DFT results

[PBEsol] CaCoMnGe2 (I-4m2, no. 119): lowest optical phonon frequency at Γ (imaginary shown as negative) = 117.8 cm⁻¹
[rVV10] ZrHf2SSe5 (P3m1, no. 156): orientationally averaged effective hole mass (harmonic average) = 0.264 mₑ, VRH shear modulus G = 23.22 GPa, polycrystalline Young's modulus (Hill) = 57.43 GPa, C11 = 114.2 GPa, C12 = 24.59 GPa
[r²SCAN] Ni2AuSn2 (P3m1), at 9 GPa: volume = 15.9 Å³ per atom
[r2SCAN+SOC] V3TiRh2 (P4mm): D(E) averaged from about 0.2 eV below to about 0.2 eV above EF = 1.196 states/eV per atom
[r²SCAN] Nb4Se3S (P-6m2): D(E) averaged from about 0.4 eV below to about 0.4 eV above EF = 0.568 states/eV per atom, Γ-point frequency of the computational cell's topmost phonon branch = 370.6 cm⁻¹, mixing energy relative to NbS and NbSe in the P-6m2 structure = -22.59 meV per atom
[r²SCAN] InGa3Al2Sb6 (Pmm2, no. 25): orientationally averaged effective hole mass (harmonic average) = 0.109 mₑ
[PET-OMat-S (machine-learned potential)] MgCd3Zn2Se6 (P3m1, no. 156), +1.6% isotropic strain within the (11-20) plane: volume = 27.8 Å³ per atom
[PBEsol] ZB InP, +1.2% [110]/[001] shear strain: energy difference ΔE with respect to the unstrained lattice = 0.486 meV per atom, tangential stress = 0.521 GPa
[PBEsol] Nb6RuSn (Pm-3, no. 200): polycrystalline Poisson's ratio ν (Hill average) = 0.315, polycrystalline P-wave velocity = 5.777 km s⁻¹, vt (polycrystal) = 3.000 km s⁻¹, θD from elastic constants = 386.0 K
[PET-OMAD-S (machine-learned potential)] CdZn3SeTe3 (R3m), at 8 GPa: volume = 24.8 Å³ per atom
[r2SCAN+D3(BJ)] Mo3S3Se2Te (Cm), -0.75% biaxial strain in the (001) plane: lattice constant a = 16.81 angstrom, lattice parameter b = 3.251 angstrom, unit-cell parameter c = 6.808 angstrom, density = 6.219 g/cm3, average nearest-neighbor distance = 2.455 angstrom, shortest S–neighbor distance in the first coordination shell = 2.387 angstrom
[PBEsol] SrRuFeB2 (I-4m2): lowest optical phonon frequency at Γ (imaginary shown as negative) = 95.24 cm⁻¹
[MS0] TiWSi (I4mm, no. 107): E_form = -0.23 eV per atom
[r²SCAN] Pt4Pd3Si (I4/mmm), +3.38% shear strain between [110] and [001]: D(E) averaged from about 0.2 eV below to about 0.2 eV above EF = 0.945 states/eV per atom, energy difference ΔE with respect to the unstrained lattice = 4.093 meV per atom, tangential stress = 2.680 GPa
[PET-OMAD-S (machine-learned potential)] Mg3MoP4 (Pmn2_1, no. 31), +0.5% uniaxial strain parallel to [100]: lowest optical phonon frequency at Γ (imaginary shown as negative) = 48.93 cm⁻¹
[BEEF-vdW] GaIn3As2PSb (Pm, no. 6): E_form = -0.15 eV per atom
[HSE06] ZrTaGa (Imma, no. 74) (remark: without LO-TO splitting): maximum zone-center phonon frequency (no LO-TO splitting) = 281 cm⁻¹
[optB88-vdW+SOC] TiIrCoIn (F-43m, no. 216): total magnetic moment per atom = 0.25 μB per atom
[OFR2] Rb2BaCd2O4 (C2/m, no. 12): E_form = -1.51 eV per atom
[PBEsol] CrCo5 (P-62m, no. 189) (remark: doubtful): E_form = 0.01 eV per atom
[r2SCAN+rVV10] TiNiCuAl (P6_3mc, no. 186): E_form = -0.44 eV per atom
[r²SCAN] InGaPSb (Pmm2, no. 25), +1.5% uniaxial strain parallel to [100]: volume = 27.3 Å³ per atom
[r²SCAN] Hf3C2N (I4/mmm, no. 139): density = 13.01 g/cm3, average nearest-neighbor distance = 2.290 angstrom, lattice constant a = 3.254 angstrom, unit-cell parameter c = 13.82 angstrom, avg. NN distance at the Hf site (6 neighbors) = 2.302 angstrom
[LDA] TiN (P6_3/mmc, no. 194), P63/mmc starting geometry (remark: doubtful: it includes the strain energy of another functional's geometry): relative energy (rocksalt phase = 0) = 161.2 meV per atom